Simulation summary

vacancy-compensated Be-doped Hf0.5Zr0.5O2 (monoclinic, P21/c) with 9.38% Be on cation sites and 4.69% vacancies on O sites (fully relaxed, single Zr15Hf14Be3O61 SQS) was studied in r2SCAN+rVV10 (remark: not checked against measurements), where its Hill-averaged bulk modulus equals 178 GPa and its arithmetic mean of the Voigt and Reuss shear moduli equals 85 GPa.
w-AlN:Sc with Sc at 33.3% of cation sites (zero stress, one Al32Sc16N48 special quasirandom structure (SQS), single-domain) was studied in DFT (LDA), where its piezoelectric strain constant d33 equals 33.0 pm/V, its piezoelectric strain constant d31 equals -11.7 pm/V, its piezoelectric strain constant d15 equals -2.5 pm/V and its thin-film piezoelectric coefficient d33,f along c, substrate-clamped equals 15.29 pm/V.
Tricarbonyl(2,3-dimethylbutadiene)ruthenium adsorbed on a full inhibitor layer of acetylacetone (enol) (bound by Hacac + NH2* → C5H7O2* + NH3; 3.4 per nm²), less one molecule per cell, on amorphous Si3N4 with 4.3 NH2 and 4.3 NH per 100 Å² of surface (in-plane cell area 1.16 nm²) was studied in r2SCAN+rVV10 (remark: one patch of a glass that a learned potential made; the slab has a lower form), where its shortest H···H distance between the molecule and an inhibitor equals 2.12 Å, its height of the precursor Ru atom above the topmost heavy atom of the undisturbed layer equals 0.6 Å and its Q_Bader(adsorbate) equals -0.01 e.
An O atom (bonded to 1 In, 1 Ga and 1 Zn; 3.24 Å from the defect) at interstitial H (charge -1; as a hydroxyl; nearest metals Zn at 2.4 Å, In at 2.7 Å, In at 2.8 Å, Zn at 2.9 Å and In at 2.9 Å) in low-density a-InGaZnO4 (ρ = 4.75 g/cm³) was studied in DFT-r2SCAN (remark: such values missed their lab check; a learned potential made the glass; metals trap two of the electrons, and in HSE06 such forms are almost never as stable as charge +1; includes a lasting rearrangement of the glass), where its ¹⁷O quadrupole coupling C_Q (eQV_zz/h) equals 3.86 MHz and its electric-field-gradient (EFG) asymmetry η equals 0.17.
An inhibitor layer of CF3COOH (bound by CF3COOH → C2O2F3* + ½ H2) on pristine Ru(0001) (in-plane cell area 1.57 nm²) was studied in r2SCAN+rVV10 (remark: this method missed its lab check on layers' densities and losses), where its stepwise reaction energy per added molecule for a coverage increase from 0 to 0.6 molecules/nm² equals -1.59 eV, its stepwise reaction energy per added molecule for a coverage increase from 0.6 to 1.3 molecules/nm² equals -1.76 eV, its stepwise reaction energy per added molecule for a coverage increase from 1.3 to 1.9 molecules/nm² equals -1.93 eV, its stepwise reaction energy per added molecule for a coverage increase from 1.9 to 2.5 molecules/nm² equals -1.82 eV, its stepwise reaction energy per added molecule for a coverage increase from 2.5 to 3.8 molecules/nm² equals -1.87 eV and its stepwise reaction energy per added molecule for a coverage increase from 3.8 to 4.4 molecules/nm² equals -1.89 eV.
Within LAK on r2SCAN geometries, a Ga atom (neighbours O at 1.93, 1.94, 1.98 and 1.98 Å; H at 1.74 Å; nearest metal In at 3.12 Å; 1.58 Å from the defect) at an O vacancy holding one H (charge +1; as H on metal; the missing O was bonded to 2 In and 1 Ga; nearest metals Ga at 1.6 Å, In at 2.2 Å, In at 2.6 Å, In at 3.2 Å and In at 3.6 Å) in amorphous In-Ga-Zn-O (In:Ga:Zn = 3:1:1) (remark: such values missed their lab check; a learned potential made the glass) is found to have a quadrupole interaction constant C_Q of the ⁷¹Ga nucleus of 12.9 MHz and an electric-field-gradient (EFG) asymmetry η of 0.40.
the gas-phase dissociation AlMe(NEt2) → Al(NEt2) + CH3 was studied in r2SCAN-D4//ωB97X-D3(BJ) (remark: not checked against measurements), where its energy required to break the bond at T = 0 K equals 1.76 eV.
Within DFT-PBEsol, the band of the bend of OH bonded to two Hf (the higher in wavenumber of 2 such; 2 modes per cell) at the reacting site before the step OH* + EtSH → SEt* + H2O on hydroxylated monoclinic HfO2(-111), with 2.3 terminal OH and 2.3 bridging OH per nm² (1.3 nm² cell) (remark: not checked against measurements; rough, from few k-points) is found to have a sum of the two in-plane components of the infrared intensity per cell of 210 km/mol.
Within ωB97M-V/SMD//B3LYP-D4, the seventh intermediate in the aqueous cleavage of the Si-N bond of Si(NH2)2F-NHSiH3 (a cluster model of silicon nitride) by F⁻ (6 further explicit waters, etchant at 1 mol/L, associative path; at this point: adduct) is found to have a Wiberg bond index (WBI) for the Si-N bond to the departing group of 0.43, an IAO-derived charge of the silicon center of 1.83 e, a leaving N atom charge (IAO) of -0.96 e and a new-bond Si–O Wiberg index of 0.76.
Within DFT-r2SCAN, HfO2, tetragonal, S.G. P42/nmc, 6.25% of cation sites occupied by Si (polar-phase (111) in-plane lattice, ε∥ = +1%, this phase in its lowest-energy epitaxial orientation, single quasirandom Hf30Si2O64 supercell) (remark: the same calculation in r2SCAN+rVV10 missed its lab check; the tetragonal cell is distorted, and is tetragonal only on average) is found to have a ΔE relative to the polar Pca2_1 film of -17.9 meV per formula unit.
face-centred cubic copper (111) with 7.9 × 10¹⁸ hydrogen atoms per m², deposited randomly and annealed (averaged over 2 configurations, surface cell area 89 Å²) was studied in DFT-r2SCAN (remark: not checked against measurements), where its share of surface-reflected electrons that conserve k∥ equals 0.16 and its electron interband reflection coefficient equals 0.00.
Within PBEsol + Landauer transport, the bcc Mo(110) / about 7 Å of melt-quenched MoO2 / fcc Cu(111) junction (the lowest in energy of 3 small samples, listed from the bottom up, matched at 11:14 surface cells, strained by up to 1.7%, each crystal's close-packed rows turned from the last one's by 4°) (remark: the same calculation in r2SCAN missed its lab check on sharp joins of pure metals; a learned potential made the glass; the film has reacted with the leads) is found to have a spin-up specific resistance of 9.65 fΩ m² and a specific resistance, ↓ spin channel only of 10.3 fΩ m².
Within LDA on r2SCAN geometries, slip by 1/2[1-10] on the (111) plane in AlAs (F-43m) (glide-set slip) (remark: not checked against measurements) is found to have an unstable stacking fault energy γ_usf with in-plane relaxation also allowed of 1336 mJ/m².
the fragmentation of adsorbed CH3C(CH2)CH3 into CH3CCH3 and CH2 adspecies on Si-terminated t-WSi2(112) was studied in RPBE//rev-vdW-DF2 (remark: not checked against measurements; the surface itself rearranges), where its energy change of the surface reaction, each species adsorbed on its own equals 0.41 eV.
cubic TaN(100), initially unterminated, after 2.6 N/nm² were exchanged for 3 F each (0.77 nm² slab cell) was studied in rev-vdW-DF2//r2SCAN+rVV10 (remark: r2SCAN+rVV10's magnetism here may be an artefact; the starting surface has a lower form), where its E_vac − EF equals 5.55 eV and its work function change relative to the unmodified surface equals 2.04 eV.
A Si atom (bonded to 3 Cl and Si; one of 2 alike) of gaseous hexachlorodisilane (Si2Cl6) (isolated molecule) was studied in r2SCAN+rVV10, where its length of the Si–Cl bond equals 2.03 Å and its length of the Si–Si bond equals 2.33 Å.